[r2SCAN+rVV10] (0001) face of beta-Si3N4 carrying 6.0 NH2 sites and 6.0 NH sites per nm², band of the wag of NH2 bonded to two Si (mixed with the twist of NH2 bonded to two Si; one mode per cell) at the reacting site after the step N-H* + MoCl5 → N-MoCl4* + HCl, slab model with a cell area of 1.5 nm² (remark: not checked against measurements; other bonds also changed, which the equation doesn't show; the product may have lower forms): IR intensity per cell with the field normal to the surface = 21 km/mol
[r2SCAN+rVV10] non-polar orthorhombic (Pbcn) Hf0.5Zr0.5O2 with N on 3.12% of the anion sites and F on 3.12% of the anion sites, no applied stress, one SQS realization with cell contents Hf16Zr16O60N2F2: average Bader charge per Hf atom = 2.72 e, average Bader charge per Zr atom = 2.69 e, average Bader charge per O atom = -1.36 e, average Bader charge per F atom = -0.82 e, average Bader charge per N atom = -1.73 e
[HSE06 hybrid DFT] hexagonal GaN, Mg–Zn defect pair (Mg_Ga–Zn_Ga), net magnetization 1 μB (q = -1), 0 μB (q = -2) (remark: the pair isn't bound at some charges; from an extrapolated curve; such barriers missed their lab check, and real ones can be far lower): classical barrier for hole capture at charge state -2 (configuration-coordinate diagram) = 0.36 eV
[HSE06//r2SCAN+rVV10] amorphous Si2N2O with 1.7 NH2, 3.4 OH and 3.4 NH per nm², after adsorbing 6.8 HF per nm², reaction HF(g) → HF(surface, split or whole), 1.18 nm² cell (remark: not checked against measurements; a rebuilt layer, which a real surface needn't reach; its edge-sharing tetrahedra may be unusually reactive; one patch of a glass that a learned potential made; the starting surface has a lower form): cumulative average reaction energy up to this coverage, starting from zero = -1.55 eV, interval-averaged reaction energy (coverage from 5.1/nm² to the current coverage) = -1.29 eV
[rev-vdW-DF2] subsurface interstitial O under the Si/Ti-terminated C54-TiSi2(131) surface, axes a < b < c, 1.4 O atoms/nm², most stable site 2.15 to 4.3 Å deep: max. host atom displacement = 0.92 angstrom, elastic strain energy stored in the host lattice = 1.27 eV
[ωB97M-V/SMD//B3LYP-D4] wet-etch step in which aqueous OH⁻ breaks the In-P bond of the InP cluster model In(OH)2(H2O)-PH2, 3 extra explicit H2O, [etchant] = 1 M, hydrolysis pathway (remark: this method missed its lab check; includes the metal's uptake of water; the metal may hold too few waters): electronic energy of the first transition state relative to the separated reactants (In-P breaks) = -11.0 kJ/mol, electronic energy of the intermediate relative to the separated reactants (with the bond broken and no new group other than water on the metal) = -18.0 kJ/mol
[rev-vdW-DF2//r2SCAN+rVV10] F/Si(100)-(2×1) with F-Si-Si-F dimers, etch step F2(g) → F (on a further Si) + F (on the site's own Si), with the surface's Si-Si (the named bond) parted (the first reaction of F2 near the Si-Si back bond of (*O)(*Si)(*SiF)SiF; O inserted in one of its back bonds), lateral cell size: 1.18 nm² (remark: not checked against measurements): adsorption energy of the pre-reaction complex (negative if exothermic) = -0.19 eV, energy change on forming the product from the separated reactants = -6.16 eV
[r2SCAN+rVV10] (101) surface of α-cristobalite SiO2 with 4.9 Q³ silanols/nm², band of the O-H stretch of hydrogen-bonded OH bonded to Hf (one mode per cell) at the reacting site after the step O-Hf(C5H5)2Cl* + H2O → O-Hf(C5H5)2(OH)* + HCl (earlier: HfCp2Cl2 binds at O-H and loses Cl as HCl), slab model with a cell area of 1.6 nm² (remark: not checked against measurements; the product may have lower forms): IR intensity per cell with the field normal to the surface = 26 km/mol
[r2SCAN meta-GGA] amorphous In2O3, O atom (bonded to 4 In; 2.61 Å from the defect) at interstitial H (charge -1; as H on metal; nearest metals In at 2.1 Å, In at 2.2 Å, In at 2.4 Å, In at 2.5 Å and In at 3.2 Å) (remark: such values missed their lab check; a learned potential made the glass; usually not the lowest form at this charge; includes a lasting rearrangement of the glass): ¹⁷O quadrupole coupling constant (C_Q) = -2.38 MHz, electric-field-gradient (EFG) asymmetry η = 0.37
[r2SCAN + defect scattering theory] Ru2Al3 intermetallic (space group I4/mmm), O at a vacancy of Ru near Ru on Al's site, replacing one 2a Al atom (remark: not checked against measurements): direction-averaged residual resistivity per atomic percent in the dilute limit = 85.4 μΩ cm per at.%, specific residual resistivity along the a axis (dilute limit) = 60.0 μΩ cm per at.%, c-axis residual resistivity per atomic percent in the dilute limit = 136 μΩ cm per at.%
[PBEsol on r2SCAN geometries] W (space group Pm-3n), dissolved Ge (remark: the same calculation in r2SCAN missed its lab check on differences between solutes): Q_vac (equilibrium, from the most stable site) = 6.09 eV
[HSE06 at r2SCAN's lattice] 4H-SiC, C–O defect pair (C_i–O_i), 4H polytype, charge -2, C1 symmetry, local vibrational mode: the 2nd highest of 4 found about its light atoms: mode frequency (harmonic) = 1130 1/cm
[HISS] zinc-blende GaAs (space group F-43m), Na on Ga's site, net spin 1 μB at charge -1 and 0 μB at charge -2 (remark: from an extrapolated curve; such values missed their lab check): E_rel (q = -1, from the q = -2 geometry) = 0.29 eV, S (q = -1, from the q = -2 geometry) = 24
[r2SCAN meta-GGA] non-crystalline In-Zn oxide of metal composition In:Zn = 2:1, O atom (bonded to 1 In and 2 Zn; to 2 In and 2 Zn without the defect; 2.91 Å from the defect) at an O vacancy (charge +2; the missing O was bonded to 3 In; nearest metals In at 2.0 Å, In at 2.3 Å, Zn at 3.3 Å, In at 3.3 Å and In at 3.6 Å) (remark: not checked against measurements; a learned potential made the glass; the structure isn't a minimum in HSE06; includes a lasting rearrangement of the glass; without the cell's charged background, about 0.2 eV higher per unit of positive charge; with the core hole its sign may differ): initial-state O 1s core-level shift (CLS) from the mean O binding energy in the defect-free film = -0.12 eV, defect-induced initial-state shift in the O 1s binding energy of the same atom = -0.24 eV
[r2SCAN on HSE06 geometries] β-Ga2O3 (space group C2/m), Mg–Ga defect pair (Mg_Ga–Ga_i), charge +1, spin 1/2, on the Ga site with 6 O at a mean 2.00 Å, about C1 symmetry, nucleus: O with 3 Ga at 1.85 to 1.97 Å, 2.94 Å from the atom with the most spin (remark: this charge is never the stable one): ¹⁷O C_Q = 5.66 MHz, atomic spin population (Voronoi partitioning) = 0.082 electrons
[r2SCAN+rVV10] bare monoclinic ZrO2(-111), surface Zr atom (bonded to 6 O, and to O of the adsorbate; 1.3 Å below the adsorbate-free surface's top heavy atom; one of 3 alike) beside intact adsorbed Si(OEt)4, coverage 0.75 per nm²: shortest Zr–O bond = 2.03 angstrom, maximum Zr–O bond length = 2.27 angstrom, Zr–O bond length to the adsorbate = 2.27 angstrom
[r2SCAN meta-GGA] amorphous multicomponent oxide with In, Ga and Zn cations in a mole ratio of 4:1:1, O atom (bonded to 2 In and 2 Zn; 2.76 Å from the defect) at interstitial H (charge -1; as H on metal; nearest metals In at 1.8 Å, In at 2.1 Å, Zn at 3.0 Å, In at 3.1 Å and In at 3.4 Å) (remark: not checked against measurements; a learned potential made the glass; usually not the lowest form at this charge; without the cell's charged background, about 0.2 eV higher per unit of positive charge; with the core hole its sign may differ): initial-state O 1s core-level shift (CLS) from the mean O binding energy in the defect-free film = -0.14 eV, defect-induced initial-state shift in the O 1s binding energy of the same atom = -0.41 eV
[PBEsol on r2SCAN geometries] iridium silicide (IrSi) (space group Pnma), V impurity, chemical potentials bounded by the elemental phases or spontaneous vacancy formation, competing compounds not considered (remark: not checked against measurements): activation energy for interstitial diffusion at equilibrium under Ir-rich conditions, referenced to the most stable site = 3.31 eV, activation energy for interstitial diffusion at equilibrium under Si-rich conditions, referenced to the most stable site = 4.18 eV
[LAK on r2SCAN+rVV10 geometries] N-doped HfS2 (P3̅m1), 1.04% N_S, 3.1×10²⁰ cm⁻³, bulk layered material, ordered neutral dopants, lattice constants fixed at pristine r2SCAN+rVV10 values, SOC neglected (remark: not checked against measurements): rms hole–impurity matrix element times supercell volume at momentum transfer 0.50 Å⁻¹, 0.02 eV from the band edge = 21 eV Å³
[harmonic transition-state theory on rev-vdW-DF2] reaction Ru(cymene)(chd)* → Ru(cyclo[CH2CHCHCHCHCH])(cymene)* + H* on Ru(10-15) precovered with 0.6 cymene per nm², 1.69 nm² cell, chd: 1,3-cyclohexadiene, cymene: p-cymene (remark: this method missed its lab check on clean surfaces' barriers; an adsorbate's ring lies on the surface, and has nearly left its metal; it may split as it lands; the barrier may be far too high, as the path may not begin at the reactant's lowest pose; the layer rearranges into a higher form than its reference, and a lower one may exist; the search may have missed a lower arrangement of the layer; may be too fast, as any rise to the separated fragments isn't counted): log10 of the rate constant of the forward reaction in s⁻¹ at 200 °C = 8.3, log10 of the rate constant of the forward reaction in s⁻¹ at 300 °C = 9.2, log10 of the rate constant of the forward reaction in s⁻¹ at 400 °C = 9.8
[DFT (PBEsol)] TiO2 (anatase, 8 f.u.) with In on 2 of the Ti sites and 2 H in interstitial positions, lowest in energy of the arrangements tried, cell shape and volume relaxed (remark: the same calculation in r2SCAN+rVV10 missed its lab check; these methods wrongly put other TiO2 phases below rutile): energy with the rutile phase taken as zero = 8.6 meV per formula unit
[DD-RSH-CAM] sphalerite (ZnS), Ca-on-Zn substitution: nearest-neighbor Ca-S distance (charge state +2) = 2.59 angstrom, Ca off-site displacement, q = +2 = 1.51 angstrom, nearest-neighbor Ca-S distance (charge state 0) = 2.57 angstrom, Ca off-site displacement, q = 0 = 0.07 angstrom
[TASK] Al vacancy near the Si3N4/polar-Al0.25Ga0.75N interfaces, site 3.2 Å inside Al0.25Ga0.75N from interface 1, where the metal face (0001) of Al0.25Ga0.75N meets Si3N4, with 4 N nearest neighbours (remark: one site in one model; a nearby site is lower; a lower state of another sort isn't counted; the defect moves or rebonds away from this site; the same calculation in HSE06 missed its lab check): effective correlation energy U (negative for negative-U behavior), charge state -2 = 0.44 eV
[DD-r2SCAN] w-AlN, As-on-N substitution, net magnetization 1 μB (q = +3), 2 μB (q = +2) (remark: the spin is unsure): mass-weighted displacement ΔQ between charge states +3 and +2 = 6.22 amu^½ Å, maximum atomic displacement between charge states +3 and +2 = 0.66 angstrom
[binary-encounter-Bethe (BEB) theory on G0W0 levels//ωB97X-D3(BJ)] gaseous AsOCl, name: chlorooxoarsenic (remark: this method missed its lab check): total electron-impact ionization cross section at the peak = 8.37 Å²
[RPBE//rev-vdW-DF2] reaction AlCpCl2* → AlCpCl* + Cl* on Al/Cu-terminated η2-CuAl(001) (axes b < c < a) (remark: this method puts whole depositions too far uphill): reaction energy for separately adsorbed reactants and products = 0.03 eV
[r2SCAN meta-GGA] amorphous InGaZnO4 generated with a cooling rate of 3 K/ps, In atom (bonded to 6 O; to 7 O without the defect; 3.25 Å from the defect) at an O vacancy (charge +2; the missing O was bonded to 2 In and 1 Ga; nearest metals Ga at 2.3 Å, In at 2.5 Å, Zn at 2.6 Å, In at 2.9 Å and Zn at 3.2 Å) (remark: such values missed their lab check, which had only other elements; a learned potential made the glass; includes a lasting rearrangement of the glass): indium-115 quadrupolar coupling C_Q = -80 MHz, electric-field-gradient (EFG) asymmetry η = 0.45
[DD-RSH-CAM] YAl3N4 (space group Cm), interstitial Li, an ordered alloy: nearest-neighbor Li-N distance (charge state +1) = 2.07 angstrom
[r2SCAN-D4//ωB97X-D3(BJ)] gas-phase dissociative ionization e⁻ + BMe2(dmp) → BMe2⁺ + dmp + 2 e⁻, dmp: 3-dimethylaminopropyl (remark: not checked against measurements): minimum energy thermochemically required for the reaction at 0 K = 10.59 eV
[r2SCAN with half a core hole] non-crystalline In-Zn oxide of metal composition In:Zn = 5:1, O atom (neighbours In at 2.02 Å (which has 4 O), In at 2.12 Å (6 O), In at 2.18 Å (6 O)), undefected host, quenched structure no. 1, broadening width 1 eV, energies corrected to reproduce the experimental peak in ZnO (remark: such values missed their lab check; a learned potential made the glass): photon energy at which the O K-edge absorption cross section first reaches 0.25 Mb = 531.03 eV, O K-edge XAS centroid (528–548 eV) = 538.33 eV, 1st peak energy in O K-XANES (of 2 peaks) = 533.1 eV, absorption peak position E_peak at the O K edge (peak 2 of 2) = 537.9 eV
[RPBE//r2SCAN+rVV10] initially bare Rh(100), after adsorbing 10.5 Cl per nm², reaction HCl(g) → Cl(surface) + 1/2 H2(g), 1.15 nm² cell (remark: r2SCAN+rVV10 missed its lab check; r2SCAN+rVV10's magnetism here may be an artefact): cumulative average reaction energy up to this coverage, starting from zero = -0.23 eV
[G0W0@ωB97X-D3(BJ)//ωB97X-D3(BJ)] gaseous PtCpMe3, name: (cyclopentadienyl)trimethylplatinum (remark: not checked against measurements): BE of occupied level 7 (levels counted from the highest, degeneracies grouped) = 13.4 eV, BE of occupied level 8 (levels counted from the highest, degeneracies grouped) = 13.9 eV, BE of occupied level 9 (levels counted from the highest, degeneracies grouped) = 14.1 eV, BE of occupied level 10 (levels counted from the highest, degeneracies grouped) = 14.2 eV, BE of occupied level 11 (levels counted from the highest, degeneracies grouped) = 14.5 eV, BE of occupied level 12 (levels counted from the highest, degeneracies grouped) = 17.8 eV